Computed values

## diamond(100)-(2×1), with one H on each dimer atom, after replacing 4.0 H per nm² by F, 1.01 nm^2 surface supercell
r2SCAN+rVV10 results
remark: from a provisional projection
mean F-C ICOHP for added F bonded to 1 C: -11.34 eV
mean F-C bond order (ICOBI) for added F bonded to 1 C: 0.84